Simulation summary

With DFT (r2SCAN), we obtain for CaV2O4 (I41/a) a density of 4.29 g/cm³ and a cohesive energy of 6.06 eV/atom. Calculations on Cs4CoS4 (P-421c) with DFT (r2SCAN) yield a density of 3.59 g/cm³, an energy above competing phases of 111 meV/atom and a cohesive energy of 3.12 eV/atom. Calculations on Ni6H (P-31m) with DFT (r2SCAN) yield a density of 8.98 g/cm³, an energy above competing phases of 61 meV/atom, a cohesive energy of 4.27 eV/atom and a states at Fermi level of 1.14 per eV per atom. Calculations on Lu2B3 (Cmcm) with DFT (r2SCAN) yield a density of 9.87 g/cm³, an energy above competing phases of 61 meV/atom, a cohesive energy of 6.08 eV/atom and a states at Fermi level of 0.27 per eV per atom. With r2SCAN+rVV10, we obtain for Sn4GeTe4Se (R3m) a density of 6.29 g/cm³, an energy above competing phases of 28 meV/atom and a cohesive energy of 3.32 eV/atom. Calculations on PbThF6 (P-6) with r2SCAN+rVV10 yield a density of 6.96 g/cm³, an energy above competing phases of 12 meV/atom and a cohesive energy of 5.60 eV/atom. With DFT (r2SCAN), we obtain for Tl3TaTe4 (I-43m) a density of 7.30 g/cm³, an energy above competing phases of -28 meV/atom and a cohesive energy of 3.31 eV/atom. With DFT (r2SCAN), we obtain for LiAuF6 (lithium hexafluoroaurate) (R-3c) a density of 5.23 g/cm³, an energy above competing phases of 23 meV/atom and a cohesive energy of 2.90 eV/atom. Calculations on VO (vanadium monoxide) (P-6m2) with r2SCAN+U yield a density of 5.51 g/cm³. In the lab, VO (rock-salt, Fm-3m) shows a density of 5.758 g/cm³ (287 K). With DFT (r2SCAN), we obtain for Zr6CuSn (Fm-3m) a density of 7.18 g/cm³, an energy above competing phases of 52 meV/atom, a cohesive energy of 5.37 eV/atom and a states at Fermi level of 0.70 per eV per atom. With DFT (r2SCAN), we obtain for Fe3Si (Pm-3m) a density of 6.98 g/cm³, a cohesive energy of 4.87 eV/atom and a states at Fermi level of 0.48 per eV per atom. As measured, Fe3Si (Fm-3m) has a density of 7.191 g/cm³ (single crystal, 293 K). With DFT-PBE, we obtain for TbTaO4 (terbium tantalate) (P2/c) a density of 8.81 g/cm³ and an energy above competing phases of -58 meV/atom. Calculations on ludwigite-type Ni2AlO2(BO3) with r2SCAN+U yield a density of 4.87 g/cm³ and an energy above competing phases of -24 meV/atom. When it is measured, the density is 4.65 g/cm³ (X-ray density, X-ray diffraction). With DFT-PBE, we obtain for RbNiCl3 (Pm-3m) a density of 3.61 g/cm³, an energy above competing phases of 59 meV/atom and a cohesive energy of 3.13 eV/atom. Calculations on RbCuNi2S4 (C2/m) with DFT (r2SCAN) yield a density of 3.52 g/cm³, an energy above competing phases of 40 meV/atom and a cohesive energy of 3.84 eV/atom. With DFT (r2SCAN), we obtain for SrMgPH (P4/nmm) a density of 3.04 g/cm³, an energy above competing phases of 16 meV/atom and a cohesive energy of 3.26 eV/atom.